According to PET-MAD-S 1.6 (machine-learned potential), Li2VBiO6 (No. 146) has a volume of 10.9 Å^3/atom.
According to DFT (PBE), La3Sn4 (No. 11) has a lattice parameter a of 4.573 angstrom, a cell length b of 16.05 angstrom and a lattice constant c of 6.420 angstrom.
At the r2SCAN meta-GGA level, the (100) surface of CsAg3S2 (C2/m) (7.3 Å film) shows an ionization potential of 4.22 eV.
At the WC level, the (1 0 0) surface plane of PtNiGe2 (No. 31) (d_slab = 5.4 Å) shows a near-Fermi-level density of states (DOS, window half-width ≈ 0.2 eV) of 0.541 states/eV per atom.
According to DFT-LDA, neutral B in an interstitial position (B_i) in LaAu (No. 63) (24-atom supercell at -0.5% equibiaxial strain parallel to (001), La-rich growth conditions) (remark: doubtful: it includes the strain energy of another functional's geometry) has an E_f of 1.13 eV.
At the PBEsol+D3(BJ) level, a neutral vacancy on the Ag sublattice (V_Ag) in AgCuAl2 (No. 10) (supercell size: 32 atoms) shows a near-Fermi-level density of states (DOS, window half-width ≈ 0.4 eV) of 0.360 states/eV per atom.
At the r2SCAN meta-GGA level, a Ga-for-Sn substitution (Ga_Sn) (site 1 of 3) in ordered Sn0.375Si0.625 (No. 25) (on 1 of 12 sublattice sites) shows a lattice parameter a of 4.044 angstrom, a cell length b of 4.128 angstrom, a lattice constant c of 11.87 angstrom, a mean dopant–neighbour distance over the 4 closest atoms of 2.422 angstrom and a volume change per atom of -1.507 %.
At the PBE+D3(BJ) level, a two-dimensional crystal of BiSbI6 (No. 146) (1L) shows an EA of 3.90 eV.
At the DFT (PBEsol) level, Si4Ge3C (P-43m) shows a lattice parameter a of 5.234 angstrom.
According to PBE+D3(BJ), a two-dimensional crystal of VSSe (No. 186) (1L) (remark: doubtful) has a mean nearest-neighbour (NN) spacing of 2.382 angstrom, a thickness between the outermost atoms of 3.060 angstrom and a lattice parameter a of 3.213 angstrom.
According to HSE06@PBE, a Cl-for-Se substitution (Cl_Se) in SiSe2 (No. 72) (x_Cl = 25%) (remark: doubtful) has a calculated largest energy gap near the Fermi level of 1.142 eV. As measured, undoped SiSe2 (phase not stated) has a band gap of 2.4 eV.
At the DFT (PBE) level, MgPbSeTe (R3m) shows a volume of 28.2 Å^3/atom.
According to DFT (PBE), ordered Ta0.5Nb0.5W6 (No. 65) has an E_form of -0.04 eV/atom.
According to DFT (PBE), ScInAl2O6 (No. 8) (remark: doubtful) has a hole effective mass (harmonic mean over directions) of 3.532 m_e.
According to DFT (PBE), PdPb2 (No. 140) has a lattice parameter a of 7.023 angstrom and a lattice constant c of 5.925 angstrom. Experimentally, it has a = 6.849, c = 5.833 Å (CuAl2 type, X-ray diffraction).
According to PET-OMAD-S (machine-learned potential), Mo2ZrTi2N5 (No. 12) has a G_VRH of 79.50 GPa, a Young's modulus E in the Hill approximation of 217.5 GPa, a maximum phonon frequency at Γ (simulation cell) of 660.8 1/cm, a Hill-averaged Poisson ratio of 0.368, a polycrystalline P-wave velocity of 7.185 km s⁻¹ and an isotropic aggregate V_S of 3.281 km s⁻¹.